We ran PBEsol on ScTiCu (space group P4/nmm) (remark: without LO-TO splitting) and found that its highest zone-center phonon is 288 cm-1.
We ran HSE06+D3 on BBr3 (space group P6_3/m) (at 4 GPa) (remark: without LO-TO splitting) and found that its highest zone-center phonon is 830 cm-1.
When Ti2C (space group P-3m1) is calculated with LDA (remark: without LO-TO splitting), the highest zone-center phonon is 651 cm-1.
We ran r²SCAN on ordered Ga0.5Al0.5As (space group P2/m) (remark: without LO-TO splitting) and found that its highest zone-center phonon is 404 cm-1.
We ran PBEsol on YNbSe4 (space group C2/c) (+1% biaxial strain in the (010) plane) (remark: without LO-TO splitting) and found that its highest zone-center phonon is 272 cm-1.
We ran MACE-MPA-0 (machine-learned potential) on HfZrRu2Sb2 (space group P-4m2) (+2.4% uniaxial strain along [110]) (remark: without LO-TO splitting) and found that its highest zone-center phonon is 211 cm-1.
We ran PBEsol on BeCd2ZnTe4 (space group R3m) (+1% biaxial strain in the (0001) plane) (remark: without LO-TO splitting) and found that its highest zone-center phonon is 461 cm-1.
When MgYCo4 (space group F-43m) is calculated with PET-OMat-S (machine-learned potential) (remark: without LO-TO splitting), the highest zone-center phonon is 272 cm-1.
We ran LDA on FePtRhGe (space group F-43m) (remark: without LO-TO splitting) and found that its highest zone-center phonon is 199 cm-1.
We ran PBEsol on MnP-type PtSi (+3% biaxial strain in the (100) plane) (remark: without LO-TO splitting) and found that its highest zone-center phonon is 393 cm-1.
We ran WC on L10 VPt (+2% biaxial strain in the (001) plane, other dimensions held) (remark: without LO-TO splitting) and found that its highest zone-center phonon is 215 cm-1.
When C2BrNO (space group P-1) (at 1.5 GPa) is calculated with SevenNet-l3i5+D3(BJ) (machine-learned potential) (remark: without LO-TO splitting), the highest zone-center phonon is 2275 cm-1.